Compound; Space group; System; Theory; Remark; Result
(001)-oriented monoclinic HfO₂ between (001)-oriented TaN electrodes; -; mean line of the regular Hf atoms 3 to 5.5 Å from the metal in the monoclinic HfO2(001) in a stack; PBEsol on r²SCAN geometries; "one small model of the interface; the stack has a lower, rebuilt form; the frozen core made Hf's shifts 21% too large in test molecules"; standard deviation over atoms of the initial-state Hf 4f shift 0.36 eV
gas-phase reaction HfCl3(OSiMe3) → HfCl3 + OSiMe3; -; -; ωB97M-V//PBE0-D3(BJ); not checked against measurements; "bond dissociation enthalpy at 298 K 586.1 kJ/mol; Gibbs energy of reaction at 298 K and 1 bar 533 kJ/mol; Gibbs energy of reaction at 500 K and 1 bar 494 kJ/mol; Gibbs energy of reaction at 700 K and 1 bar 456 kJ/mol"
SiH₂Cl₂ on Si-terminated CoSi₂(111) with a preadsorbed SiCl density of 5.4 × 10¹⁴ cm⁻²; -; periodic surface cell of 1.12 square nanometres; rev-vdW-DF2; -; "Cl-Si bond length within the adsorbate 2.06 Å; Si-H bond length within the adsorbate 1.48 Å"
r-TiO₂ (rutile phase); -; (100) film at +0.5% biaxial strain, space group Pnnm, the ideal rutile cell's axes, single domain at 0 K and fixed strain; DFT-LDA; "the same calculation in r2SCAN+rVV10 missed its lab check; undoped rutile TiO2 comes out much too soft"; "permittivity between fields of ±1 MV/cm (normal to the film) 184; polarization induced by 1 MV/cm (normal to the film) 16.25 μC/cm²; energy density stored at 1 MV/cm (normal to the film) 7.77 J/cm³"
AlClI* → AlCl* + I* on Al/Rh-terminated RhAl(110); -; -; rev-vdW-DF2; DFT didn't follow the whole path; "Al-I distance in the transition state (breaking bond) 2.73 Å; magnitude of the transition state's imaginary frequency (rigid slab) 24 cm-1; net Bader charge on the adsorbate in the transition state 0.58 e; zero-point correction to the forward barrier 0.00 eV"
ZrSi; No. 63; off-center Cl on the Si site; RPBE + defect scattering theory; not checked against measurements; residual resistivity in the dilute limit (averaged over directions) 29.4 μΩ cm per at.%
methylated a-SiO₂ (SiOCH model) with 2.8 Si-CH₃ and 1.4 OH per nm²; -; reaction OH* + CF3COOH → O2CCF3* + H2O, 1.45 nm² periodic slab model; r²SCAN+rVV10; "one patch of a glass that a learned potential made; the slab may have a lower form"; "H-O distance at the transition state (a bond that the reaction forms) 0.97 Å; Si-O distance at the transition state (a bond that the reaction forms) 1.71 Å; O-H distance at the transition state (a bond that the reaction breaks) 1.94 Å; Si-O distance at the transition state (a bond that the reaction breaks) 2.30 Å; lower bound on the transition state's imaginary frequency 119 cm-1; zero-point correction to the transition-state energy (relative to the separated reactants) 0.03 eV"
the gas-phase reaction HfI4 + Si(OH)(OSiH3)3 → Hf(OH)I3 + SiI(OSiH3)3; -; "second reactant: a molecular model of a lone silanol; surface modeled: silica"; ωB97X-D3(BJ); another of the model's groups binds in the highest saddle, which may lie too low; "activation entropy at 298 K and 1 bar (from separated reactants, singlet path) -243.6 J/(mol K); zero-point contribution to the activation enthalpy (from separated reactants, singlet path) 7.4 kJ/mol"